Crystal, System, Theory, Result
α-cristobalite SiO2(101) with 4.9 F per nm², "etch step (*O)SiF3 + H(g) → *O• + SiHF3(g) (H• breaking the last Si-O back bond, from the Si side; once the site has reacted with 2 HF), 1.63 nm² cell", r2SCAN+rVV10, QTAIM charge of the reacting Si atom in the transition state 3.28 e; QTAIM charge of the reacting O atom in the transition state -1.22 e; QTAIM charge of the reacting H atom in the transition state -0.59 e
"β-phase Si3N4(0001) with mixed surface termination, 6.0 NH2 plus 6.0 NH per nm²", "etch step (*N)2(*NH)SiF + HF(g) → (*N)2SiF2···*NH2 (HF adding across the Si-N back bond (to *NH)), A = 1.50 nm² per surface cell", r2SCAN+rVV10, QTAIM charge of the reacting Si atom in the transition state 3.25 e; QTAIM charge of the reacting N atom in the transition state -1.84 e; QTAIM charge of the reacting F atom in the transition state -0.83 e; QTAIM charge of the reacting H atom in the transition state 0.52 e